Simulation summary

HfMoSi [F-43m], wavelength: 633, thickness: 10
functional: PBE
plasma energy (minimum over polarisation directions): 2.70 eV
optical reflectivity at a wavelength of 633 nm: 76 %
negative of the ratio of the real to the imaginary part of the permittivity at 633 nm: 1.12
perceptual lightness L*: 87
a* (+ red, − green): -4
color coordinate b*: 24

Ca1 Cs2 F6 Ge1 [Fm-3m, cubic]
functional: HSE06
remark: without LO-TO splitting
maximum zone-center phonon frequency (no LO-TO splitting): 423 cm-1